Compound; Symmetry; System; Theory; Result
SnI₃Cl; P2₁; Mössbauer hyperfine parameters of 119Sn; r²SCAN+rVV10; "Sn isomer shift δ (vs. CaSnO₃ or SnO₂) 1.42 mm/s; quadrupole splitting ΔE_Q of Sn -0.25 mm/s; tin electric field gradient (V_zz) 2.78 ×10²¹ V/m²; quadrupole asymmetry parameter for tin 0.72"
Ag₃In₃SnS₈; R-3m; Mössbauer hyperfine parameters of 119Sn; DFT (r2SCAN); "Sn isomer shift δ (vs. CaSnO₃ or SnO₂) 1.13 mm/s; quadrupole splitting ΔE_Q of Sn 0.01 mm/s; tin electric field gradient (V_zz) -0.164 ×10²¹ V/m²; quadrupole asymmetry parameter for tin 0.00"
Zn₂SnGeN₄; I-4; Mössbauer hyperfine parameters of 119Sn; DFT (r2SCAN); "Sn isomer shift δ (vs. CaSnO₃ or SnO₂) 0.98 mm/s; quadrupole splitting ΔE_Q of Sn 0.29 mm/s; tin electric field gradient (V_zz) -3.51 ×10²¹ V/m²; quadrupole asymmetry parameter for tin 0.00"
Ni₆SnTe₂; I4mm; Mössbauer hyperfine parameters of 119Sn; DFT (r2SCAN); "Sn isomer shift δ (vs. CaSnO₃ or SnO₂) 1.30 mm/s; quadrupole splitting ΔE_Q of Sn 0.23 mm/s; tin electric field gradient (V_zz) -2.81 ×10²¹ V/m²; quadrupole asymmetry parameter for tin 0.00"
Cr3Sn2Se6; C2/m; 119Sn Mössbauer spectrum; DFT (r2SCAN); "Sn isomer shift δ (vs. CaSnO₃ or SnO₂) 3.68 mm/s; quadrupole splitting ΔE_Q of Sn 0.28 mm/s; tin electric field gradient (V_zz) -3.37 ×10²¹ V/m²; quadrupole asymmetry parameter for tin 0.29"
shandite Co₃InSnS₂; -; Mössbauer hyperfine parameters of 119Sn; DFT (r2SCAN); "Sn isomer shift δ (vs. CaSnO₃ or SnO₂) 2.05 mm/s; quadrupole splitting ΔE_Q of Sn 2.49 mm/s; tin electric field gradient (V_zz) -30.1 ×10²¹ V/m²; quadrupole asymmetry parameter for tin 0.00"
Co₂CuSnGe; Pmma; Mössbauer hyperfine parameters of 119Sn; DFT (r2SCAN); "Sn isomer shift δ (vs. CaSnO₃ or SnO₂) 1.57 mm/s; quadrupole splitting ΔE_Q of Sn 1.58 mm/s; tin electric field gradient (V_zz) -18.6 ×10²¹ V/m²; quadrupole asymmetry parameter for tin 0.38"
BaRu2Sn2B; P4/mmm; 119Sn Mössbauer spectrum; DFT (r2SCAN); "Sn isomer shift δ (vs. CaSnO₃ or SnO₂) 1.93 mm/s; quadrupole splitting ΔE_Q of Sn -0.31 mm/s; tin electric field gradient (V_zz) 3.78 ×10²¹ V/m²; quadrupole asymmetry parameter for tin 0.00"
Ba₃Pt₃Sn; Cmcm; Mössbauer hyperfine parameters of 119Sn; DFT (r2SCAN); "Sn isomer shift δ (vs. CaSnO₃ or SnO₂) 1.81 mm/s; quadrupole splitting ΔE_Q of Sn 0.44 mm/s; tin electric field gradient (V_zz) -4.91 ×10²¹ V/m²; quadrupole asymmetry parameter for tin 0.67"
mawsonite (Cu₆Fe₂SnS₈); -; Mössbauer hyperfine parameters of 119Sn; DFT (r2SCAN); "Sn isomer shift δ (vs. CaSnO₃ or SnO₂) 1.59 mm/s; quadrupole splitting ΔE_Q of Sn 0.01 mm/s; tin electric field gradient (V_zz) -0.071 ×10²¹ V/m²; quadrupole asymmetry parameter for tin 0.00"
Sr₃Pd₃Sn; Cmcm; Mössbauer hyperfine parameters of 119Sn; DFT (r2SCAN); "Sn isomer shift δ (vs. CaSnO₃ or SnO₂) 1.80 mm/s; quadrupole splitting ΔE_Q of Sn 0.29 mm/s; tin electric field gradient (V_zz) -3.48 ×10²¹ V/m²; quadrupole asymmetry parameter for tin 0.08"
LaCuSnS₃; Pnma; Mössbauer hyperfine parameters of 119Sn; DFT (r2SCAN); "Sn isomer shift δ (vs. CaSnO₃ or SnO₂) 3.92 mm/s; quadrupole splitting ΔE_Q of Sn 0.44 mm/s; tin electric field gradient (V_zz) -5.29 ×10²¹ V/m²; quadrupole asymmetry parameter for tin 0.05"
SnRuTe; P2₁/c; Mössbauer hyperfine parameters of 119Sn; DFT (r2SCAN); "Sn isomer shift δ (vs. CaSnO₃ or SnO₂) 2.20 mm/s; quadrupole splitting ΔE_Q of Sn 2.80 mm/s; tin electric field gradient (V_zz) -33.7 ×10²¹ V/m²; quadrupole asymmetry parameter for tin 0.14"
Y₂MgSn₂; P4/mbm; Mössbauer hyperfine parameters of 119Sn; DFT (r2SCAN); "Sn isomer shift δ (vs. CaSnO₃ or SnO₂) 1.83 mm/s; quadrupole splitting ΔE_Q of Sn -1.38 mm/s; tin electric field gradient (V_zz) 14.8 ×10²¹ V/m²; quadrupole asymmetry parameter for tin 0.89"
SnAs; I4mm; Mössbauer hyperfine parameters of 119Sn; r²SCAN+rVV10; "Sn isomer shift δ (vs. CaSnO₃ or SnO₂) 2.46 mm/s; quadrupole splitting ΔE_Q of Sn 0.30 mm/s; tin electric field gradient (V_zz) -3.62 ×10²¹ V/m²; quadrupole asymmetry parameter for tin 0.00"
Ru3Al2Sn; P4/mmm; 119Sn Mössbauer spectrum; DFT (r2SCAN); "Sn isomer shift δ (vs. CaSnO₃ or SnO₂) 1.09 mm/s; quadrupole splitting ΔE_Q of Sn 0.16 mm/s; tin electric field gradient (V_zz) -1.97 ×10²¹ V/m²; quadrupole asymmetry parameter for tin 0.00"
Y₃IrPt₂Sn₃; P-62m; Mössbauer hyperfine parameters of 119Sn; DFT (r2SCAN); "Sn isomer shift δ (vs. CaSnO₃ or SnO₂) 1.58 mm/s; quadrupole splitting ΔE_Q of Sn -0.63 mm/s; tin electric field gradient (V_zz) 6.65 ×10²¹ V/m²; quadrupole asymmetry parameter for tin 0.95"
BaSn₂P₂; R-3m; Mössbauer hyperfine parameters of 119Sn; r²SCAN+rVV10; "Sn isomer shift δ (vs. CaSnO₃ or SnO₂) 2.76 mm/s; quadrupole splitting ΔE_Q of Sn 0.64 mm/s; tin electric field gradient (V_zz) -7.71 ×10²¹ V/m²; quadrupole asymmetry parameter for tin 0.00"
SnSbBS₄; P2₁; Mössbauer hyperfine parameters of 119Sn; r²SCAN+rVV10; "Sn isomer shift δ (vs. CaSnO₃ or SnO₂) 3.51 mm/s; quadrupole splitting ΔE_Q of Sn 1.02 mm/s; tin electric field gradient (V_zz) -12.1 ×10²¹ V/m²; quadrupole asymmetry parameter for tin 0.30"
antiperovskite Sr₃SnO; -; Mössbauer hyperfine parameters of 119Sn; r²SCAN+rVV10; "Sn isomer shift δ (vs. CaSnO₃ or SnO₂) 1.70 mm/s; quadrupole splitting ΔE_Q of Sn 0.00 mm/s"
SrPd2SnSb; P4/nmm; 119Sn Mössbauer spectrum; DFT (r2SCAN); "Sn isomer shift δ (vs. CaSnO₃ or SnO₂) 1.85 mm/s; quadrupole splitting ΔE_Q of Sn 0.99 mm/s; tin electric field gradient (V_zz) -12.0 ×10²¹ V/m²; quadrupole asymmetry parameter for tin 0.00"
KSn(C₂O₄)F; P2₁/c; Mössbauer hyperfine parameters of 119Sn; r²SCAN+rVV10; "Sn isomer shift δ (vs. CaSnO₃ or SnO₂) 3.31 mm/s; quadrupole splitting ΔE_Q of Sn 2.11 mm/s; tin electric field gradient (V_zz) -24.9 ×10²¹ V/m²; quadrupole asymmetry parameter for tin 0.34"
In₃Ga₂Sn₂; C2/m; Mössbauer hyperfine parameters of 119Sn; DFT (r2SCAN); "Sn isomer shift δ (vs. CaSnO₃ or SnO₂) 2.49 mm/s; quadrupole splitting ΔE_Q of Sn -0.50 mm/s; tin electric field gradient (V_zz) 5.47 ×10²¹ V/m²; quadrupole asymmetry parameter for tin 0.81"
Mg₁₄MnSn; Amm2; Mössbauer hyperfine parameters of 119Sn; DFT (r2SCAN); "Sn isomer shift δ (vs. CaSnO₃ or SnO₂) 2.19 mm/s; quadrupole splitting ΔE_Q of Sn -0.24 mm/s; tin electric field gradient (V_zz) 2.76 ×10²¹ V/m²; quadrupole asymmetry parameter for tin 0.45"
CaMgSnF6; P312; 119Sn Mössbauer spectrum; DFT (r2SCAN); "Sn isomer shift δ (vs. CaSnO₃ or SnO₂) 4.61 mm/s; quadrupole splitting ΔE_Q of Sn 0.00 mm/s; tin electric field gradient (V_zz) -0.022 ×10²¹ V/m²; quadrupole asymmetry parameter for tin 0.00"
SnP₄O₁₂; C2/c; Mössbauer hyperfine parameters of 119Sn; DFT (r2SCAN); "Sn isomer shift δ (vs. CaSnO₃ or SnO₂) -0.35 mm/s; quadrupole splitting ΔE_Q of Sn 0.51 mm/s; tin electric field gradient (V_zz) -5.79 ×10²¹ V/m²; quadrupole asymmetry parameter for tin 0.58"
Rh₄SnSb; Cmcm; Mössbauer hyperfine parameters of 119Sn; DFT (r2SCAN); "Sn isomer shift δ (vs. CaSnO₃ or SnO₂) 1.38 mm/s; quadrupole splitting ΔE_Q of Sn -0.34 mm/s; tin electric field gradient (V_zz) 4.05 ×10²¹ V/m²; quadrupole asymmetry parameter for tin 0.19"
SrSnF₄; P4/nmm; Mössbauer hyperfine parameters of 119Sn; r²SCAN+rVV10; "Sn isomer shift δ (vs. CaSnO₃ or SnO₂) 3.12 mm/s; quadrupole splitting ΔE_Q of Sn 2.29 mm/s; tin electric field gradient (V_zz) -27.7 ×10²¹ V/m²; quadrupole asymmetry parameter for tin 0.00"
SrRhSn; C2/m; 119Sn Mössbauer spectrum; DFT (r2SCAN); "Sn isomer shift δ (vs. CaSnO₃ or SnO₂) 1.90 mm/s; quadrupole splitting ΔE_Q of Sn -1.79 mm/s; tin electric field gradient (V_zz) 19.8 ×10²¹ V/m²; quadrupole asymmetry parameter for tin 0.76"
NbFeSn; F-43m; 119Sn Mössbauer spectrum; DFT (r2SCAN); "Sn isomer shift δ (vs. CaSnO₃ or SnO₂) 1.47 mm/s; quadrupole splitting ΔE_Q of Sn 0.00 mm/s"
Na₃NpSn₂Se₆; C2/m; Mössbauer hyperfine parameters of 119Sn; r²SCAN+rVV10; "Sn isomer shift δ (vs. CaSnO₃ or SnO₂) 3.36 mm/s; quadrupole splitting ΔE_Q of Sn 0.02 mm/s; tin electric field gradient (V_zz) -0.28 ×10²¹ V/m²; quadrupole asymmetry parameter for tin 0.64"
Pb₂SnF₈; C2/m; Mössbauer hyperfine parameters of 119Sn; DFT (r2SCAN); "Sn isomer shift δ (vs. CaSnO₃ or SnO₂) -0.26 mm/s; quadrupole splitting ΔE_Q of Sn 0.62 mm/s; tin electric field gradient (V_zz) -7.50 ×10²¹ V/m²; quadrupole asymmetry parameter for tin 0.00"